First-principles data

triclinic SrCsSi₂NH₆F₂₂ (P1, No. 1) was studied in hybrid DFT (HSE06), where its theoretical smallest direct band-gap energy E_g,dir equals 6.95 eV.
Within DFT (r2SCAN), Al3OF7 (Pmn21) is found to have a theoretical smallest direct band-gap energy E_g,dir of 6.81 eV.
Within hybrid DFT (HSE06), InOsO4 (P21/c) is found to have a theoretical smallest direct band-gap energy E_g,dir of 1.73 eV.
Within r²SCAN+U, AgCuO2 (C2) is found to have a theoretical smallest direct band-gap energy E_g,dir of 0.46 eV.
Within DFT (r2SCAN), trigonal PtSi₂O₆ (P3̄, No. 147) is found to have a theoretical smallest direct band-gap energy E_g,dir of 2.37 eV.
MgB50C2 (P-4) was studied in hybrid DFT (HSE06), where its theoretical smallest direct band-gap energy E_g,dir equals 2.51 eV.
Sr2ZnSiS5 (P21) was studied in DFT (r2SCAN), where its theoretical smallest direct band-gap energy E_g,dir equals 2.48 eV.
monoclinic Ge₂SiP₄ (P2/m, No. 10) was studied in r²SCAN+rVV10, where its theoretical smallest direct band-gap energy E_g,dir equals 1.02 eV.